DFT results

## alpha-Al₂O₃ (space group R3̄c), complex of Y replacing Al and Y replacing Al, charge state 0
r2SCAN results
remark: such values missed their lab check
initial-state O 1s binding-energy shift from the perfect crystal (one atom 1.2 Å from the defect's centre): -0.53 eV
initial-state O 1s binding-energy shift from the perfect crystal (one atom 1.9 Å from the defect's centre): 0.02 eV
initial-state O 1s binding-energy shift from the perfect crystal (one atom 2.1 Å from the defect's centre): -0.10 eV
initial-state O 1s binding-energy shift from the perfect crystal (one atom 2.6 Å from the defect's centre): -0.29 eV
initial-state O 1s binding-energy shift from the perfect crystal (one atom 2.9 Å from the defect's centre, the lower in value of 2 sorts there): -0.43 eV
initial-state O 1s binding-energy shift from the perfect crystal (mean over 2 atoms 2.9 Å from the defect's centre, the higher in value of 2 sorts there): -0.33 eV